{"formula": "perovskite SrTiO3/BaZrO3 (110) superlattice", "case": "1/1 cation-layer stacking, stress-free", "xc": "HSE06 on r2SCAN+rVV10 geometries", "remark": "not checked against measurements", "relative energy ΔE referenced to 0.5 perovskite SrTiO3 and 0.5 perovskite BaZrO3 [meV per formula unit]": 143.9}